Computed values

## Pb3SeTe2 (I4/mmm), (110) surface, 12.7 Å film
PBEsol results
IP: 4.58 eV

## CdHg2SeTe2 (P3m1), neutral Te-on-Se antisite, 24-atom cell, from the pure elements
revPBE+D3(BJ) results
remark: doubtful: it includes the strain energy of another functional's geometry
formation enthalpy: 0.24 eV

## rutile-type CrO2, (100)-oriented surface, d_slab = 4.4 Å
PBEsol results
surface energy γ: 1.10 J m⁻²

## wurtzite AlP, (11-20)-oriented surface, d_slab = 5.8 Å
LDA results
electron affinity χ: 4.73 eV

## monoclinic ordered GeS0.75Se1.25 (No. 5), (100)-oriented surface, d_slab = 5.1 Å
PBE results
electron affinity χ: 4.40 eV

## monoclinic GaInS3 (No. 9)
PBEsol results
bulk modulus B: 26 GPa

## tetragonal ordered MnGa0.5Al0.5Sn (No. 99), neutral Ga monovacancy, 24-atom supercell, elemental reference states
SevenNet-l3i5 (machine-learned potential) results
formation enthalpy: 1.03 eV

## rhombohedral ordered GaTe0.5S0.5 (No. 160), atomically thin sheet, 1-layer slab
PET-OMat-S+D3(BJ) (machine-learned potential) results
cleavage energy E_cl: 0.30 J m⁻²

## monoclinic Ni2Fe3 (No. 12)
PET-OMat-S (machine-learned potential) results
V/N: 11.4 Å³ per atom

## In6Al (C2/m), (100) surface, 17.5 Å film
PW91 results
computed band-gap energy: 0.00 eV

## CsRbTiF6 (P3m1), (11-20) surface, 12.1 Å film
PBEsol results
electron affinity χ: 3.27 eV

## monoclinic HfCdO3 (No. 12)
PBE results
min. internuclear distance: 2.002 angstrom

## trigonal ZnCd2SeTe2 (No. 156), (11-20)-oriented surface, d_slab = 6.6 Å
PBEsol results
average nearest-neighbour interatomic distance: 2.600 angstrom
film thickness (nucleus to nucleus): 5.043 angstrom
min. internuclear distance: 2.575 angstrom

## rhombohedral ordered Ge2.5Si0.5N4 (No. 166), Al-on-Ge substitution (4-fold site), 1/10 substitution
SCAN results
remark: doubtful: it includes the strain energy of another functional's geometry
energy of substitution: -1.19 eV

## 2H-NbS2 (P63/mmc), sheet, 2 layers
PBE+D3(BJ) results
DOS within ~0.2 eV of E_F: 0.853 states/eV per atom

## Pb6SeTe5 (P-3m1), (10-10) surface, 7.8 Å film
r2SCAN results
IP: 4.92 eV